Calculated properties

formula  space group  system  theory  remark  result  lab value
Pd8SbSe2(100) surface  C2/m  13.9 Å film  r2SCAN  -  work function 4.75 eV  -
B3P2As  P3m1  neutral P vacancy (site 1 of 2), 24-atom cell, from the pure elements  vdW-DF-cx  doubtful: it includes the strain energy of another functional's geometry  defect formation energy 5.59 eV  -
GaPt6Ta  P4/mmm  neutral Ta vacancy, 32-atom cell  r2SCAN  -  mean outward shift of the defect site's first shell of neighbours 0.006 Å; largest shift of a host atom 0.102 Å  -
Sn3Pt7(100) surface  C2/m  22.8 Å film  HSE06  -  density of states within about 0.2 eV of the Fermi level 0.211 states/eV per atom  -
SnSr4SiO8  F222  -  PBEsol  -  static permittivity 10.2  -
Cu2Sb-type MnAlGe  P4/nmm  -  WC  -  density of states within about 0.4 eV of the Fermi level 0.537 states/eV per atom; spin polarisation near the Fermi level -41.27 %; largest spin moment on one atom 1.732 μB  ordered moment 1.7 μB (Cu2Sb type, for Mn, M(I) site)
PdNi2B  Cmcm  (001) surface, 13.3 Å film  HSE03  -  density of states within about 0.2 eV of the Fermi level 0.396 states/eV per atom  -
Sn3Si3CGe5  Cm  -  r2SCAN+D3(BJ)-ATM  -  density of states within about 0.4 eV of the Fermi level 0.038 states/eV per atom  -
K4TlCs3S4  Pm  -  HSE06  doubtful: it includes the strain energy of another functional's geometry  energy of mixing from CsKS and TlKS in the Pnma structure 21.04 meV/atom  -
In2SbBi  P-4m2  neutral Bi-on-Sb antisite defect, 32-atom cell, from the pure elements  optB88-vdW  doubtful: it includes the strain energy of another functional's geometry  defect formation energy 0.35 eV  -
ZnCd4S5  R3m  -  r2SCAN  -  volume 24.2 Å³ per atom  -
Zn3Cu2Rh2(0001) surface  R-3m  12.0 Å film  MS-PBEl  -  density of states within about 0.2 eV of the Fermi level 0.527 states/eV per atom  -
PbNiTh  F-43m  -  HSEsol+SOC  doubtful: the gap is so narrow that the bands may be crossed or inverted  computed smallest direct gap 0.076 eV  -
BiPTe3  C2/m  -  OFR2  doubtful: it includes the strain energy of another functional's geometry  energy of formation -0.02 eV per atom  -
Pd4As(001) surface  P-42_1c  11.3 Å film  TM  -  computed band gap 0.00 eV  -
MoNbV2Te8  Pmm2  -  r2SCAN+rVV10  doubtful: the cells may be in different spin or electronic states, so their differences needn't come from the stated change  net moment 0.22 μB per atom  -